According to r2SCAN+rVV10, an orthorhombic Sr2Ge(001)/hexagonal BeO(10-10) junction has a work of separation (WoS) of 1.00 J m⁻², a shortest interfacial contact distance of 2.40 angstrom and a dipole-induced potential shift at the interface of -0.582 eV.
At the r2SCAN+rVV10 level, a tetragonal InGaP2(112) [zincblende (110)]/cubic Cu3NbSe4(110) junction shows a work of separation (WoS) of 0.888 J m⁻², a shortest interfacial contact distance of 2.19 angstrom and a dipole-induced potential shift at the interface of 0.208 eV.
According to r2SCAN+rVV10, a tetragonal MgSiAs2(001)/tetragonal HfO2(001) junction has a work of separation (WoS) of 1.19 J m⁻², a shortest interfacial contact distance of 1.71 angstrom and a dipole-induced potential shift at the interface of 0.490 eV.
At the r2SCAN+rVV10 level, a hexagonal SrAs(10-10)/orthorhombic RuSb2(010) junction shows a work of separation (WoS) of 1.14 J m⁻², a shortest interfacial contact distance of 2.66 angstrom and a dipole-induced potential shift at the interface of -2.27 eV.
At the r2SCAN+rVV10 level, an antifluorite Mg2Si(111)/orthorhombic MgB4(100) junction shows a work of separation (WoS) of 1.27 J m⁻² and a shortest interfacial contact distance of 2.51 angstrom.
At the r2SCAN+rVV10 level, a monoclinic YTaO4(11-1)/monoclinic SrGeO3(10-1) junction shows a work of separation (WoS) of 1.18 J m⁻², a shortest interfacial contact distance of 1.84 angstrom and a dipole-induced potential shift at the interface of 0.652 eV.
According to r2SCAN+rVV10, Mo(110) on top of antifluorite-type Na2O(111) (remark: this method failed a lab check: a work of adhesion's change between two substrates) has an interfacial cleavage energy of 0.580 J m⁻², a metal–substrate work of adhesion Wa (not exceeding 2σ_metal) of 0.579 J m⁻² and a contact angle of 146 deg.
At the r2SCAN+rVV10 level, a cubic PtAl(100)/cubic PdCu3(110) junction shows a work of separation (WoS) of 2.88 J m⁻², a shortest interfacial contact distance of 2.34 angstrom and a contact potential across the interface of 0.161 eV.
According to r2SCAN+rVV10, a B2 TbMg(110)/cubic PbSe(110) junction (remark: this method failed a lab check: work of separation) has a work of separation (WoS) of 1.81 J m⁻².
At the r2SCAN+rVV10 level, a TiO2(100) (P4_2/mnm)/orthorhombic AlTaO4(010) junction, lattice match 4 shows a work of separation (WoS) of 0.981 J m⁻², a shortest interfacial contact distance of 1.81 angstrom and a dipole-induced potential shift at the interface of 0.856 eV.
At the r2SCAN+rVV10 level, a trigonal MgBr2(0001)/cubic Si(110) junction, lattice match 3 shows a work of separation (WoS) of 0.156 J m⁻², a shortest interfacial contact distance of 3.56 angstrom and a dipole-induced potential shift at the interface of -0.345 eV.
According to r2SCAN+rVV10, an orthorhombic RbO(001)/cubic BaSnO3(110) junction has a work of separation (WoS) of 0.671 J m⁻², a shortest interfacial contact distance of 3.03 angstrom and a dipole-induced potential shift at the interface of -3.05 eV.